Computed values

## chalcopyrite copper aluminum disulfide
PBE0 results
energy of formation: -1.0 eV per atom

## rock-salt thorium monosulfide
BEEF-vdW results
energy of formation: -1.8 eV per atom
experiment: formation enthalpy -399.6 kJ/mol (298 K)